Calculations on hexagonal VNb₃B₈ in P6/mmm (spin-orbit: if heavy) with anisotropic Eliashberg theory in r2SCAN yield an anisotropic Eliashberg Tc with the r2SCAN functional (incl. SOC correction, if any) of 9.9 K. With anisotropic Eliashberg theory in r2SCAN, we obtain for cubic GaRhV₆ in Pm3̄ (spin-orbit: if heavy) an anisotropic Eliashberg Tc with the r2SCAN functional (incl. SOC correction, if any) of 8.1 K. Calculations on rhombohedral Zr₂Sc in R3̄m (spin-orbit: if heavy) with anisotropic Eliashberg theory in r2SCAN yield an anisotropic Eliashberg Tc with the r2SCAN functional (incl. SOC correction, if any) of 9.5 K. With anisotropic Eliashberg theory in r2SCAN, we obtain for orthorhombic PdGe an anisotropic Eliashberg Tc with the r2SCAN functional (incl. SOC correction, if any) of 0.0 K.